Simulation summary

With vdW-DF3-opt1, we obtain for the (100) face of monoclinic TaNi₄Ga (#12) (8.5 Å thick film) (remark: doubtful: it includes the strain energy of another functional's geometry) a surface energy of 2.11 J/m². With GGA-PBEsol, we obtain for the (101) face of tetragonal Sc₅Cu₄Al (#123) (12.6 Å thick film) a surface energy of 1.77 J/m². With HSE, we obtain for the (110) face of monoclinic Mg₂Nb₂O₇ (#12) (10.4 Å thick film) a surface energy of 0.63 J/m². With MACE-MPA-0 (machine-learned potential), we obtain for the (010) face of orthorhombic Ti₂Ni₂GeSi (#26) (7.0 Å thick film) a surface energy of 2.15 J/m².